Simulation summary

Calculations on the gas-phase dissociative electron attachment e⁻ + SiMe3(NC4H8) → SiMe2(NC4H8)⁻ + CH3 (ligand: pyrrolidino) with r²SCAN-D4//ωB97X-D3(BJ) (remark: not checked against measurements) yield a 0 K thermochemical threshold energy of 2.86 eV. With HSE06 on r²SCAN+rVV10 geometries, we obtain for 3-layer MoSe2 with AbA BaB AbA stacking (anion positions in capital letters, lowest atomic plane first) (remark: not checked against measurements) a calculated E_g of 1.61 eV. Calculations on a Pt substitutional in elemental silicon-I (uncharged defects at 1E20/cm3, 300 K, relaxation-time approx.) with r²SCAN + T-matrix and Boltzmann transport (remark: this method missed its lab check; rough, as its electronic state depends on the k-points; rough, as an atom is too loosely held to be harmonic) yield a phonon frequency at 50% thermal conductivity accumulation of 5.2 THz and a Λ_ph at 50% cumulative κ_ph of 24 nm. Calculations on the etch step *Ga + *OH + HF(g) + H2O(g) → *Ga-F + H2O(g) + H2O(g) (HF turning OH into H2O, with H2O as the proton's relay) on GaN(10-10) with each topmost Ga capped by one OH and each topmost N by one H (computational cell spanning 0.99 nm² in the surface plane) with rev-vdW-DF2//r²SCAN+rVV10 (remark: not checked against measurements) yield an activation barrier relative to the adsorbed reactants of 0.28 eV, a ΔE‡ measured from the separated reactants of -0.96 eV, a backward barrier from the surface-bound products of 0.25 eV and an overall energy barrier (largest increase from any state to a subsequent one, including desorption) of 1.02 eV. Calculations on the gas-phase reaction GaH2(NEt2) → GaH + HNEt2 with CCSD(T)//PBE0-D3(BJ) (remark: not checked against measurements) yield a ΔH^‡(298 K), single step of 237.1 kJ/mol. With r2SCAN, we obtain for a Ga atom (bonded to 4 O; 3.89 Å from the defect) at an O vacancy (charge +2; the missing O was bonded to 1 Ga and 3 Zn; nearest metals Zn at 2.2 Å, Ga at 2.5 Å, Zn at 2.6 Å, Zn at 2.7 Å and Zn at 3.4 Å) in a-InGaZnO (In:Ga:Zn = 1:3:6) (remark: not checked against measurements; a learned potential made the glass; without the cell's charged background, about 0.2 eV higher per unit of positive charge; with the core hole its sign may differ) an initial-state contribution to the Ga 1s binding energy shift from the average over Ga atoms in the defect-free film of -0.01 eV and an initial-state Ga 1s core-level binding energy shift relative to the same atom in the defect-free structure of 0.03 eV. Calculations on the reaction Si3H8 → SiH(SiH3)2* + H* (opening one of the surface's Si-O bonds) on dried non-crystalline SiO2 featuring exposed, strained Si sites and free OH groups at an areal density of 1.4 nm⁻² (1.45 nm² surface unit cell, gas-phase pressure of 10 Pa) with transition-state theory on HSE06-D3(BJ)//r²SCAN+rVV10 (remark: r2SCAN+rVV10 missed its lab check on sticking probabilities; one patch of a glass that a learned potential made; the slab has a lower form) yield an Arrhenius E_a of the reaction from the adsorbed state at 250 °C of 0.50 eV, a lg(k/s⁻¹) for the reaction starting from the adsorbed state, 250 °C of 6.8, a log10 of the rate constant of the reverse reaction in s⁻¹ at 250 °C of -3.9 and a log10(r_fwd / s⁻¹) per site at 250 °C, reverse reaction neglected of 0.1. With RPBE on rescaled r²SCAN geometries, we obtain for an added oxygen atom in amorphous W4N (mean of the supercells, without zero-point correction) (remark: not checked against measurements; the glass itself settled at a site, which makes this unsure; a most stable site has a host atom moved to another place, and a lower one may have been missed; for H in metallic glasses such barriers are mostly above the measured ones; a learned potential made the glass) an E_a for diffusion of 2.04 eV. With transition-state theory on r²SCAN+rVV10, we obtain for the reaction Ru(PhEt)(Et-chd) → Ru(PhEt)* + Et-chd (Ru(PhEt)(Et-chd) = (1-ethyl-1,4-cyclohexadiene)(ethylbenzene)ruthenium) on amorphous HfO2 surface with an OH density of 6.7 nm⁻² (1.19 nm² surface unit cell, gas-phase pressure of 10 Pa) (remark: this method missed its lab check on sticking probabilities; a higher saddle may lie on the way; a lower path may exist; a structure isn't fully relaxed; crowded by its periodic images; one patch of a glass that a learned potential made; the saddle may be that of another motion; with estimated vibrations) a log10 of the site-normalized net reaction rate in s⁻¹ at 150 °C, with competing channels neglected of -18.4, a log10 of the site-normalized net reaction rate in s⁻¹ at 250 °C, with competing channels neglected of -14.9, a log10 of the site-normalized net reaction rate in s⁻¹ at 350 °C, with competing channels neglected of -12.9 and a log10 of the site-normalized net reaction rate in s⁻¹ at 450 °C, with competing channels neglected of -11.5. With scalar-relativistic r²SCAN, we obtain for an isolated pair of neutral Sr and Hg atoms (lowest electronic state found) a HOMO energy at 0.8 Å of -3.66 eV, a HOMO energy at 0.9 Å of -3.51 eV, a HOMO energy at 1 Å of -3.49 eV, a HOMO energy at 1.1 Å of -3.48 eV, a HOMO energy at 1.2 Å of -3.44 eV and a HOMO energy at 1.3 Å of -3.34 eV. Calculations on the 12-formula-unit anatase TiO2 cell containing 2 La_Ti and 1 oxygen vacancy (V_O) (lowest in energy of the arrangements tried, cell shape and volume relaxed, space group P1, parent anatase cell axes with a ≤ b) with PBEsol (remark: not checked against measurements; the anatase cell is partly reconstructed) yield a lattice constant a of 3.546 Å, a b of 3.681 Å, a lattice constant c of 11.276 Å, a cell volume divided by the number of formula units of 36.60 Å3 and a maximum deviation from 90° of the angles between lattice vectors of 4.2 deg. With HSE06 on r²SCAN+rVV10 geometries, we obtain for a freestanding ZrO2 membrane with (111) faces and 3 cation layers, derived from the polar oIII polymorph (Pca2_1) (1 O²⁻ relocated to the positive face from the negative face for every 92 Å², 1 by 2 surface cell, polar direction parallel to c) (remark: not checked against measurements) a surface formation energy (mean of both faces) of 1.17 J/m², an energy above the bulk monoclinic (P21/c) polymorph of 618.9 meV per cation, a ΔE_bulk of the parent phase relative to the m-phase (P21/c) of 62.7 meV per cation, a (E − E_bare)/N for N charge pairs placed on the film's surfaces of -0.260 eV, a vacuum level (VL) offset of the +P face with respect to the −P face of 0.15 eV and a shift in bulk-based ionization potential from the bare-slab value (averaged over both surfaces) of -0.14 eV. With optB88-vdW//rev-vdW-DF2, we obtain for the reaction CH3* → CH2* + H* on Pt(111) (remark: not checked against measurements) a ΔE_rxn (species adsorbed separately) of 0.22 eV. With r2SCAN, we obtain for an O atom (bonded to 2 Ga and 1 Zn; 3.99 Å from the defect) at an O vacancy (charge 0; the missing O was bonded to 2 In and 2 Ga; nearest metals In at 1.9 Å, Ga at 2.2 Å, In at 2.3 Å, Ga at 2.4 Å and In at 2.9 Å) in a-InGaZnO (In:Ga:Zn = 3:2:1) (remark: not checked against measurements; a learned potential made the glass; with the core hole its sign may differ) an initial-state contribution to the O 1s binding energy shift from the average over O atoms in the defect-free film of -0.34 eV and an initial-state O 1s core-level binding energy shift relative to the same atom in the defect-free structure of 0.03 eV. Calculations on an O interstitial in copper (Fm-3m, #225) with r²SCAN + defect scattering theory yield a residual resistivity increase per at.% of defects, dilute limit of 6.78 μΩ cm per at.%. Calculations on gaseous InBr2I (name: dibromoiodoindium) with ωB97M-V//ωB97X-D3(BJ) (remark: not checked against measurements; probably a little low, as the bonds to iodine come out too short) yield an EA_vert of 1.20 eV and a VDE of the anion of 3.30 eV. With rev-vdW-DF2//r²SCAN+rVV10, we obtain for the BCl3 molecule adsorbed on an amorphous Si2N2O surface bearing 1.7 NH2, 3.4 OH and 3.4 NH per square nanometer (adsorbed without dissociation, 0.85/nm²) (remark: not checked against measurements; one small patch, and a learned potential made the glass; the surface is metastable, as it has a lower form; a bond of the surface opens) an E_ads (negative for stable adsorption) of -1.39 eV. With scalar-relativistic ωB97M-V, we obtain for an isolated pair of neutral C and As atoms (lowest electronic state found, head-on collision, by centre-of-mass energy) (remark: not checked against measurements) a distance of closest approach r_0 at E = 1000 eV of 0.371 Å and a distance of closest approach r_0 at E = 3000 eV of 0.2262 Å. Calculations on a N interstitial in 4H-carborundum with r²SCAN with HSE06 band edges (remark: a lower state may be missing; a charge may not be stable) yield a most positive stable charge state of 2 e. Calculations on an O atom (bonded to 2 In and 1 Ga; 2.85 Å from the defect) at an O vacancy holding one H (charge +1; as H on metal; the missing O was bonded to 2 In and 1 Ga; nearest metals Ga at 1.6 Å, In at 2.1 Å, In at 2.9 Å, In at 3.1 Å and Ga at 3.2 Å) in a-InGaZnO (In:Ga:Zn = 4:2:3) with r2SCAN (remark: not checked against measurements; a learned potential made the glass; without the cell's charged background, about 0.2 eV higher per unit of positive charge; with the core hole its sign may differ) yield an initial-state contribution to the O 1s binding energy shift from the average over O atoms in the defect-free film of -0.48 eV and an initial-state O 1s core-level binding energy shift relative to the same atom in the defect-free structure of 0.03 eV. With harmonic transition-state theory on r²SCAN+rVV10//rev-vdW-DF2, we obtain for the fragmentation of adsorbed Si3H8 into SiH3SiH2 and SiH3 adspecies on Si-terminated Mo3Si(110) (remark: the same calculation in rev-vdW-DF2 missed its lab check on barriers; an adsorbate has partly split; an earlier saddle may be higher; it probably has a faster way to split) a log10 of the reverse rate constant in s⁻¹ at 300 °C, per site at unit coverages of -2.1. With r²SCAN-D4//ωB97X-D3(BJ), we obtain for the gas-phase dissociation CoHF → CoF + H (remark: not checked against measurements; a ground state's spin is unsure) a bond dissociation energy at 0 K of 2.85 eV. Calculations on the third intermediate in the aqueous cleavage of the Si-N bond of Si(NH2)3-NHSiH3 (a cluster model of silicon nitride) by HF with H3O⁺ (3 further explicit waters, etchant at 1 mol/L, its parts already together, associative path; at this point: adduct) with B3LYP-D4/C-PCM yield a Si–N_LG distance (LG: leaving group) of 1.772 Å. Calculations on the reaction N-H* + Si2Cl6 → N-SiCl3* + SiHCl3 (first ligand exchange; SiCl3 = trichlorosilyl) on β-Si3N4(0001) surface with 6.0 NH2/nm² and 6.0 NH/nm² (cell cross-section 1.50 nm² parallel to the surface) with RPBE//r²SCAN+rVV10 (remark: r2SCAN+rVV10 missed its lab check on barriers; a higher saddle may lie on the way; other bonds change too) yield an activation barrier relative to the adsorbed state of 1.33 eV and an overall energy barrier including desorption (largest rise from any state to a later one) of 2.18 eV.